Computed values

Formula  Symmetry  System  Method  Remark  Result
CaAuAs  P6̄m2  -2.4% [11̄00] uniaxial strain  r2SCAN  -  V/N 22.6 Å³/atom
Mn₂Pd₃  I4/mmm  parallel spins  LDA  -  V/N 13.9 Å³/atom
C₆H₂B₂Cl₂O₄  P1̄  at 6 GPa  r2SCAN+D3(BJ)  without LO-TO splitting  highest optical phonon frequency at Γ 3325 cm⁻¹
Ga₃Te₄  C2/m  -  PBEsol  -  V/N 27.6 Å³/atom
Cu3Ag3In2  R-3m  +3% biaxial strain in the (10-10) plane  PBEsol  -  mean in-plane stress σ∥ (positive = tensile) 2.693 GPa
WMn2GaB4  Pmmm  -  PBEsol+DMFT  -  computed VBM–CBM gap 0.00 eV
K₃InF₆  I4/m  -  r2SCAN  doubtful  orientationally averaged effective hole mass (harmonic average) 4.517 m_e
Zr₂NbSe₃Te₃  P3m1  -  v2-sregTM  -  average DOS within approximately ±0.2 eV of the Fermi level 0.475 states/eV per atom